First-principles data

We ran r2SCAN+rVV10 on RuSc2FeTe6 (Pc, #7) and found that its density is 6.53 g/cm³, its energy above competing phases is 262 meV/atom, its cohesive energy is 4.11 eV/atom and its states at Fermi level is 0.44 per eV per atom.

We ran r2SCAN+rVV10 on GaBr2 (C2/m) and found that its density is 4.07 g/cm³ and its cohesive energy is 2.82 eV/atom. Experimentally, GaBr2 (phase not stated) has a density of 3.471 g/cm³.

When the (112) Ni2TcB2 surface (Pmmn, #59) (spin-restricted) is calculated with r2SCAN meta-GGA, the work function is 5.27 eV.

When PtFe2MnB2 (I4_1md, #109) is calculated with r2SCAN meta-GGA, the volume is 10.4 Å³/atom.

When SiSb (P63/mmc) (no spin) is calculated with r2SCAN meta-GGA, the formation energy is 0.11 eV/atom.

When Cu2TiO4 (C2/c) is calculated with r2SCAN+U+rVV10, the calculated least direct gap is 1.75 eV.

We ran r2SCAN meta-GGA on MgB10H8 (C2/c) and found that its net magnetic moment is 0.00 μB/atom.

We ran the RPA on the spins' coupling (on r2SCAN+U's orbitals) on Al2Fe2Co5Li5O14 (P2/m, #10) and found that its lead of parallel spins by the RPA is -62 meV per magnetic atom.

We ran r2SCAN+DMFT at 600 K with no U on the anions, paramagnetic on NiLaO2 (C2/m, #12) (double counting: following, bands: r2scan, kelvin: 600) and found that its paramagnet's gap by DMFT is 2.1 eV, its paramagnet's largest lasting local moment along one axis by DMFT is 1.03 μB and its largest instantaneous local moment along one axis by DMFT is 1.18 μB.

When LaRb2F5 (Pnma, #62) is calculated with PBE0, the energy for water vapour to drive off HF is 0.97 eV per HF.

We ran r2SCAN meta-GGA on WTiN3 (Cm, #8) and found that its volume is 9.8 Å³/atom.

We ran r2SCAN meta-GGA on FeMnGe2 (Amm2, #38) and found that its density is 6.86 g/cm³, its energy above competing phases is 86 meV/atom, its cohesive energy is 3.95 eV/atom and its states at Fermi level is 0.29 per eV per atom.

We ran r2SCAN meta-GGA on Ga3Ti13B20 (Pmmm, #47) (substrate: TiN(001)) and found that its strain at the best simple match to TiN(001) is 8.2 % and its smallest cell that fits TiN(001) within 2% is 90 Å².

We ran r2SCAN meta-GGA on Zn2GeN2 (P3m1, #156) and found that its density is 5.72 g/cm³, its energy above competing phases is 384 meV/atom, its cohesive energy is 3.17 eV/atom and its states at Fermi level is 0.24 per eV per atom.

When half-Heusler NiYSb (type: ZrBeSi) is calculated with the RPA on a second structure type (on r2SCAN's orbitals), the relative energy of the ZrBeSi-type form by the RPA is 95 meV per atom.

When CuAg3F6 (P2_1/c, #14) is calculated with r2SCAN meta-GGA, the formation energy is -1.45 eV/atom.